4H-SiC (P63mc), Fe on C's site, 4H polytype, quasi-cubic (k) C site, charge +2, 2 unpaired electrons, Fe relaxed off the site, no free-carrier scattering, 1e20 defects/cm³, averaged over directions | HSE06 (partly with r2SCAN force constants) + T-matrix and Boltzmann transport (remark: the same calculation in r2SCAN missed its lab check on dopants that give free carriers; the defect's scattering is probably a little low; leaves out scattering by the defect's spin or reorientation; may not be converged in the phonon mesh; from a small supercell, whose images affect the defect strongly) | lattice thermal conductivity reduction at 300 K 65 % | extra thermal resistivity at T = 300 K 4.0 m K/kW